Q: What does WC give for a thin (100)-oriented layer of LaZnSbO (about 8 Å thick (on the ordered crystal's own axes), with P for the outermost Sb)?
A: The calculated VBM–CBM gap is 0.6 eV.